DFT results

| Crystal | Symmetry | Case | Method | Remark | Reciprocal of the direction-averaged inverse hole effective mass [mₑ] |
|---|---|---|---|---|---|
| GeSiN2O | P21 | +3% biaxial strain in the (100) plane | PBE | doubtful | 5.545 |
| Mg2Pb2Se3Te | P3m1 | - | LDA | - | 0.959 |
| ScGeBiSe4 | - | freestanding sheet | LDA | - | 0.391 |
| BaAl2HfO6 | P4/mmm | - | LDA (VWN) | - | 1.959 |